Computed values

## ordered Sc$_{3}$Si$_{0.5}$Ge$_{0.5}$C [Fm$\bar{3}$m]
r2SCAN results
lowest Γ-point phonon frequency excluding acoustic modes (imaginary reported as negative): 81.88 1/cm